Calculated properties

According to r2SCAN+rVV10, Cs6PbBr8 (space group R-3) has a mean energy of the filled bromine 4p states measured from the valence band edge of -0.92 eV.